Simulation summary

Al2O3 on In-terminated InP(001), In dangling bond (backed by two P and one O) (charge +1; 0.9 Å into the InP from the interface; nearest its centre are In at 0.0 Å, O at 2.1 Å and P at 2.5 Å) in a stack / PBEsol on HSE06 geometries (remark: atoms' shifts narrowly missed their lab check; one small model of the interface; includes a wider rearrangement of the stack) / initial-state In 3d XPS shift produced by the defect at a single atomic site 0.0 Å from its center 0.99 eV / initial-state O 1s XPS shift produced by the defect at a single atomic site 2.1 Å from its center 0.52 eV / initial-state P 2p XPS shift produced by the defect at a single atomic site 2.5 Å from its center 0.16 eV / initial-state P 2p XPS shift produced by the defect at a single atomic site 2.6 Å from its center 0.53 eV / initial-state Al 2p XPS shift produced by the defect at a single atomic site 3.5 Å from its center 0.31 eV / initial-state In 3d BE shift due to the defect for the atom with the lower of 2 distinct values 3.6 Å from its center 0.16 eV
amorphous InGaZnO₄ capped with amorphous SiO₂ (model no. 2), O vacancy with added 2 H (charge +4; 0.2 Å into the amorphous SiO2 from the interface; nearest its centre are H at 0.9 Å, O at 1.7 Å and O at 1.8 Å) in a stack / PBEsol on HSE06 geometries (remark: atoms' shifts narrowly missed their lab check; one small model of the interface; atoms move off their sites; the passivant doesn't stay bonded at the defect) / initial-state In 3d XPS shift produced by the defect at a single atomic site 3.9 Å from its center 0.97 eV / initial-state O 1s XPS shift produced by the defect at a single atomic site 4.3 Å from its center 0.84 eV / initial-state Zn 2p XPS shift produced by the defect at a single atomic site 4.4 Å from its center 1.02 eV / initial-state O 1s XPS shift produced by the defect at a single atomic site 4.8 Å from its center 2.11 eV / initial-state In 3d XPS shift produced by the defect at a single atomic site 4.8 Å from its center 1.16 eV / initial-state O 1s XPS shift produced by the defect at a single atomic site 4.9 Å from its center 2.14 eV